Simulation summary

Compound, Space group, Method, Transverse speed of sound in a polycrystal [km/s], Elastic Debye temperature [K]
YScLu4Ta2O14, C2/m, PBEsol, 3.288, 471.1
RhPtAl2, No. 123, PBEsol, 2.868, 399.4
Ir2Si, No. 225, PBEsol, 2.168, 298.1
CsRbK2I4, No. 10, BEEF-vdW, 1.300, 115.0
K3RbCl4F4, No. 38, PET-MAD-S 1.6 (machine-learned potential), 1.873, 221.1
Mn3Pb, P4mm, HSE06, 2.139, 261.6
MgCd3S2Te2, No. 42, PBEsol, 1.733, 189.8
RbCdSbBr5Cl, P1, PBEsol, 1.072, 108.1